DFT results

Formula & Functional & Remark & Highest occupied level relative to the bulk valence band maximum [eV] & Lowest empty level relative to the bulk conduction band minimum [eV] \\
\hline
Σ17 (334)[1-10] symmetric tilt boundary of a diamond-cubic silicon bicrystal & DFT (PBEsol) & from thin grains and few k-points, so it can be tenths of an eV off; may depend on the cell's size & -0.02 & 0.01 \\
(-211) twin boundary in m-ZrO2 & DFT (PBEsol) & from thin grains and few k-points, so it can be tenths of an eV off; the two grains' band edges are offset, which narrows the gap; a lower structure may exist & 0.01 & 0.14 \\